DFT results

* BaSi7P10 (P1): DD-r²SCANH with spin-orbit coupling calculated energy gap 1.45 eV
* Nb3SBr7 (P3m1): HSE06 with spin-orbit coupling calculated energy gap 1.60 eV